Relaxed structures from a DFT study of these cases:
- the Mn-O pair (Mn on Al's site and interstitial O) in RuAl (Pm-3m); CsCl type structure, 108-site supercell
- Mn on Al's site in RuAl (Pm-3m); CsCl type structure, 108-site supercell
- interstitial O in RuAl (Pm-3m); CsCl type structure, 108-site supercell

They can include metastable forms, forms that only their symmetry keeps from distorting, and reference structures, such as a clean host or a free molecule. Many lattices were held, and may come from another functional. Learned potentials proposed many of the starting structures, and made any amorphous part.

A supercell with Mn in place of Al and interstitial O (53 Al, 1 Mn, 1 O and 54 Ru atoms, net moment 2.1 μB), relaxed in r2SCAN:
109
Lattice="8.9484 0 8.9484 0 8.9484 8.9484 -8.9484 0 8.9484" pbc="T T T"
Al -1.482 1.491 4.434
Al 1.487 1.491 4.486
Ru -0.027 0.001 5.97
Ru -2.975 2.99 5.981
Ru -0.027 2.981 5.97
Ru 2.979 2.986 5.97
Ru 0 5.966 5.971
Al 1.49 4.475 7.446
Al -1.48 1.491 7.491
Al 1.482 1.491 7.455
Al 4.474 1.491 7.461
Al -1.486 4.479 7.475
Mn -4.474 1.491 7.721
Ru 2.971 2.995 8.937
Ru 0 5.966 8.942
Ru -5.974 2.991 8.99
Ru -2.974 2.991 8.99
Ru -0.009 2.988 8.956
Ru -2.977 5.957 8.956
Ru 2.977 5.974 8.956
Ru 0.009 8.943 8.956
Al 1.478 1.491 10.426
Al 4.474 1.491 10.358
Al 7.471 1.491 10.426
Al 1.471 4.494 10.427
Al 4.474 4.488 10.426
Al -1.471 7.437 10.427
Al -7.469 1.491 10.462
Al -4.474 1.491 10.484
Al -1.479 1.491 10.462
Al -4.474 4.486 10.462
Al -1.47 4.496 10.468
Al 1.47 7.436 10.468
Ru -8.944 2.988 11.936
Ru -5.969 2.986 11.941
Ru -2.979 2.986 11.941
Ru -0.004 2.988 11.936
Ru 2.948 3.018 11.888
Ru 6.001 3.018 11.888
Ru -5.971 5.961 11.936
Ru -2.977 5.961 11.936
Ru 2.977 5.97 11.936
Ru -2.948 8.913 11.888
Ru 0.004 8.943 11.936
Ru 2.979 8.945 11.941
Ru 0 5.966 11.953
Al 4.474 1.491 12.973
Al -4.474 1.491 13.435
Al -1.487 1.491 13.434
Al 1.482 1.491 13.382
Al -7.454 4.472 13.445
Al -4.474 4.479 13.434
Al -1.494 4.472 13.445
Al 1.488 4.477 13.424
Al 4.474 4.484 13.382
Al 7.46 4.477 13.424
Al -4.474 7.448 13.382
Al -1.488 7.454 13.424
Al 1.494 7.46 13.445
Al 4.474 7.452 13.434
O 4.474 1.491 14.721
Ru 0.027 0.001 14.918
Ru -2.979 2.986 14.919
Ru 0.027 2.981 14.918
Ru 2.975 2.99 14.929
Ru 2.984 5.938 14.918
Ru 5.964 5.938 14.918
Ru -5.964 5.993 14.918
Ru -2.984 5.993 14.918
Ru 0 5.966 14.919
Ru -5.973 8.941 14.929
Ru -2.975 8.941 14.929
Ru 2.979 8.945 14.919
Ru 5.969 8.945 14.919
Al -1.482 1.491 16.403
Al 1.48 1.491 16.44
Al -4.474 4.484 16.403
Al -1.49 4.475 16.395
Al 1.486 4.479 16.424
Al 4.474 4.485 16.44
Al -4.474 7.446 16.44
Al 4.474 7.447 16.403
Al -7.462 7.452 16.424
Al -1.486 7.452 16.424
Al 1.49 7.456 16.395
Al 7.458 7.456 16.395
Ru -2.971 2.995 17.885
Ru 0.009 2.988 17.904
Ru -2.977 5.974 17.904
Ru 0 5.966 17.89
Ru 2.977 5.957 17.904
Ru -5.974 8.94 17.939
Ru -2.974 8.94 17.939
Ru -0.009 8.943 17.904
Ru 2.971 8.936 17.885
Ru 5.978 8.936 17.885
Al -1.471 4.494 19.375
Al 1.47 4.496 19.416
Al -4.474 7.445 19.41
Al -1.47 7.436 19.416
Al 1.471 7.437 19.375
Al 4.474 7.444 19.375
Ru 2.948 8.913 20.836
Ru -2.977 5.97 20.884
Ru 0 5.966 20.902
Ru -2.979 8.945 20.89
Ru -0.004 8.943 20.884
Al -1.494 7.46 22.393
Al 1.488 7.454 22.373

A supercell with Mn in place of Al and interstitial O (53 Al, 1 Mn, 1 O and 54 Ru atoms, net moment 1.8 μB), relaxed in r2SCAN:
109
Lattice="8.9484 0 8.9484 0 8.9484 8.9484 -8.9484 0 8.9484" pbc="T T T"
Ru -2.95 0 2.948
Ru -0.024 0 2.984
Al -1.476 1.533 4.472
Al 1.486 1.486 4.474
Ru -6.002 0.004 6.005
Ru -2.947 0.004 6.005
Ru -0.028 0.001 5.964
Ru 2.978 0.002 5.971
Ru 5.971 0.002 5.971
Ru -2.964 3.01 5.994
Ru 0 2.988 5.969
Ru 2.979 2.971 5.969
Ru -0.007 5.962 5.969
Mn -4.474 1.519 7.485
Al -1.483 1.506 7.465
Al 1.489 1.479 7.459
Al 4.474 1.487 7.465
Al -1.478 4.486 7.468
Al 1.48 4.465 7.467
Ru -8.942 0 8.949
Ru -5.96 0.007 8.921
Ru -2.989 0.007 8.921
Ru -0.007 0 8.949
Ru -5.959 2.98 8.947
Ru -2.989 2.98 8.947
Ru -0.007 2.979 8.949
Ru 2.977 2.99 8.942
Ru -2.978 5.953 8.941
Ru 0.001 5.971 8.948
Ru 2.983 -0.001 8.974
Ru 5.965 -0.001 8.974
Ru 2.979 5.968 8.956
Al -7.46 1.48 10.44
Al -4.474 1.484 10.435
Al -1.489 1.48 10.44
Al 1.483 1.508 10.43
Al 4.474 1.537 10.425
Al 7.466 1.508 10.43
Al -4.474 4.469 10.437
Al -1.472 4.473 10.436
Al 1.483 4.483 10.429
Al 4.474 4.482 10.436
Al -1.484 7.443 10.429
Al 1.482 7.462 10.447
Ru 0.024 0 11.933
Ru 2.95 0 11.897
Ru -5.971 2.972 11.919
Ru -2.978 2.972 11.919
Ru -0.006 2.988 11.928
Ru 2.964 3.01 11.917
Ru 5.985 3.01 11.917
Ru -2.962 5.937 11.91
Ru 0.007 5.961 11.929
Ru 2.98 5.979 11.929
Al -4.474 1.484 13.419
Al -1.486 1.486 13.423
Al 1.476 1.533 13.421
Al 4.474 1.803 13.435
Al -4.474 4.427 13.422
Al -7.459 4.464 13.425
Al -1.489 4.464 13.425
Al 1.482 4.488 13.416
Al 4.474 4.519 13.422
Al 7.467 4.488 13.416
Al -4.474 7.137 13.421
Al -1.472 7.411 13.416
Al 1.488 7.466 13.426
Al 4.474 7.467 13.424
O -4.474 8.943 13.418
Ru 0.028 0.001 14.912
Ru -2.979 2.971 14.918
Ru 0 2.988 14.917
Ru 2.964 3.01 14.943
Ru -5.988 5.943 14.935
Ru -2.961 5.943 14.935
Ru 0.007 5.962 14.917
Ru 2.979 5.973 14.918
Ru 5.969 5.973 14.918
Al -1.489 1.479 16.407
Al 1.483 1.506 16.413
Al -4.474 4.469 16.409
Al -1.48 4.465 16.416
Al 1.478 4.486 16.416
Al 4.474 4.481 16.408
Al -7.466 7.442 16.414
Al -4.474 7.421 16.417
Al -1.482 7.442 16.414
Al 1.491 7.471 16.406
Al 4.474 7.464 16.412
Al 7.458 7.471 16.406
Ru -2.977 2.99 17.891
Ru 0.007 2.979 17.898
Ru -2.979 5.968 17.904
Ru -0.001 5.971 17.896
Ru 2.978 5.953 17.89
Al -1.483 4.483 19.377
Al 1.472 4.473 19.385
Al 1.484 7.443 19.377
Al 4.474 7.411 19.371
Al -4.474 7.462 19.383
Al -1.482 7.462 19.396
Ru 0.006 2.988 20.876
Ru 2.962 5.937 20.858
Ru -2.98 5.979 20.877
Ru -0.007 5.961 20.877
Ru -5.972 8.947 20.869
Ru -2.976 8.947 20.869
Al 1.472 7.411 22.364
Al -1.488 7.466 22.374

A supercell with Mn in place of Al and interstitial O (53 Al, 1 Mn, 1 O and 54 Ru atoms, net moment 1.7 μB), relaxed in r2SCAN:
109
Lattice="8.9484 0 8.9484 0 8.9484 8.9484 -8.9484 0 8.9484" pbc="T T T"
Ru -2.984 0.001 2.984
Ru -0.02 2.961 3.01
Al -1.501 1.481 4.481
Al 1.492 1.487 4.482
Ru -2.986 0.003 5.973
Ru -0.011 0.006 5.959
Ru 2.987 0.006 5.96
Ru -2.981 2.971 5.968
Ru -0.011 2.978 5.977
Ru 2.987 2.978 5.978
Ru -0.004 5.97 5.978
Mn -4.462 1.48 7.45
Al -1.495 1.489 7.47
Al 1.488 1.484 7.463
Al 4.476 1.49 7.47
Al -1.496 4.477 7.462
Al 1.491 4.474 7.463
Ru -5.962 0.023 8.943
Ru -2.988 0.005 8.944
Ru 5.966 0 8.949
Ru -5.927 2.945 8.937
Ru -3.005 2.979 8.943
Ru -0.011 2.978 8.949
Ru 2.987 2.979 8.945
Ru -0.004 5.97 8.949
Al -4.468 1.486 10.446
Al -1.49 1.49 10.429
Al 1.493 1.486 10.432
Al 4.474 1.491 10.426
Al -1.49 4.482 10.442
Al 1.495 4.47 10.43
Al 4.48 4.473 10.432
Al -1.495 7.46 10.427
Al 1.484 7.455 10.442
Al -7.457 1.478 10.479
Al 7.447 1.482 10.455
Al -4.46 4.474 10.479
Ru -2.984 0.001 11.919
Ru -0.003 0.008 11.937
Ru 2.986 0.008 11.943
Ru -2.977 2.978 11.928
Ru -0.002 2.979 11.918
Ru 2.988 2.978 11.926
Ru 5.958 2.979 11.943
Ru -2.977 5.968 11.935
Ru -0.002 5.968 11.919
Ru 2.987 5.968 11.918
Ru 5.957 5.968 11.937
Ru -0.002 8.943 11.935
Ru 2.987 8.942 11.928
Ru -5.944 2.961 11.953
Ru -5.944 5.985 11.959
Al -4.464 1.481 13.431
Al -1.503 1.481 13.413
Al 1.492 1.488 13.417
Al 4.485 1.481 13.419
Al -4.47 4.474 13.43
Al -1.499 4.472 13.415
Al 1.485 4.48 13.373
Al 4.478 4.474 13.417
Al 7.46 4.481 13.424
Al -4.464 7.466 13.429
Al -1.494 7.46 13.4
Al 1.494 7.464 13.415
Al 4.484 7.468 13.413
Al -7.454 4.471 13.471
Ru -2.989 2.979 14.909
Ru -0.017 2.963 14.885
Ru 3.009 2.957 14.896
Ru -5.961 5.977 14.926
Ru -2.989 5.977 14.907
Ru -0.022 5.988 14.884
Ru 3.002 5.982 14.885
Ru 5.972 5.964 14.909
Ru -5.954 8.946 14.917
Ru 5.967 8.947 14.918
Al 1.488 4.478 16.09
Al -1.497 1.482 16.391
Al 1.492 1.476 16.366
Al -4.467 4.478 16.411
Al -1.507 4.476 16.361
Al 4.49 4.473 16.366
Al -7.459 7.462 16.41
Al -4.471 7.46 16.418
Al -1.5 7.466 16.389
Al 1.49 7.473 16.361
Al 4.484 7.463 16.391
Al 7.455 7.459 16.418
Ru 0.006 0.021 17.898
Ru -0.036 2.95 17.897
Ru -2.956 2.985 17.897
O 1.486 4.479 17.901
Ru -5.961 5.977 17.897
Ru -2.957 5.972 17.898
Ru -0.035 6.001 17.898
Ru 3.016 6.001 17.897
Ru 5.945 5.959 17.898
Ru -0.007 8.923 17.898
Ru 2.98 8.922 17.897
Al -1.509 4.473 19.431
Al -4.472 7.456 19.378
Al -1.491 7.457 19.417
Al 1.493 7.475 19.431
Al 4.484 7.467 19.404
Al 1.489 4.477 19.709
Ru -0.02 5.985 20.909
Al -1.504 7.469 22.381
Al 1.485 7.454 22.372
Ru 0.002 8.942 23.857
